{"formula": "cubic perovskite RbMnF3", "xc": "SevenNet-0 (machine-learned potential)", "volume [Å^3/atom]": 16}